We ran r²SCAN on MoNi in Pmma (on the lattice of MoRh) and found that its density of states within about 0.2 eV of the Fermi energy is 0.973 states/eV per atom.
We ran SCAN on Cu2As in Fm-3m, #225 and found that its density of states within about 0.2 eV of the Fermi energy is 0.369 states/eV per atom and its average band velocity magnitude at E_F is 8.451 10⁵ m/s.
When TiRu2IrAl2 in Cmmm, #65 is calculated with r²SCAN+SOC, the density of states within about 0.2 eV of the Fermi energy is 0.328 states/eV per atom.
We ran SCAN+rVV10 on TiNbAu in P4/nmm, #129 (at 16 GPa) and found that its density of states within about 0.2 eV of the Fermi energy is 0.786 states/eV per atom.
We ran vdW-DF-C09 on NbCuZn2 in P4/mmm and found that its density of states within about 0.2 eV of the Fermi energy is 0.381 states/eV per atom and its average band velocity magnitude at E_F is 6.575 10⁵ m/s.
When YScCu6 in P4/mmm, #123 is calculated with revTPSS, the density of states within about 0.2 eV of the Fermi energy is 0.584 states/eV per atom.
When Zr2CoSi2 in C2/m, #12 (under uniaxial strain of -3% in the [100] direction) is calculated with r²SCAN, the density of states within about 0.2 eV of the Fermi energy is 0.630 states/eV per atom, the strain energy is 10.14 meV atom⁻¹ and the uniaxial stress (+ tensile, − compressive) is -6.972 GPa.
When SnGeTe in P4/nmm, #129 is calculated with HSE, the density of states within about 0.2 eV of the Fermi energy is 0.314 states/eV per atom.
When Zr2Mo3Ir in R-3m, #166 is calculated with r²SCAN+rVV10, the density of states within about 0.2 eV of the Fermi energy is 0.713 states/eV per atom.
When LaHfAs in P4/nmm, #129 is calculated with HSE, the density of states within about 0.2 eV of the Fermi energy is 0.567 states/eV per atom, the Hill-averaged shear modulus G_H is 41.97 GPa, the Hill Young's modulus E_H is 108.2 GPa, the c11 is 135.2 GPa, the c12 is 76.91 GPa and the c13 is 49.86 GPa.
When TiMoN2 in Amm2 (on the lattice of WMoN2) is calculated with r²SCAN+D3(BJ)+SOC, the density of states within about 0.2 eV of the Fermi energy is 0.173 states/eV per atom.
We ran r²SCAN+rVV10 on SnSTe in P63mc, #186 and found that its density of states within about 0.2 eV of the Fermi energy is 0.201 states/eV per atom.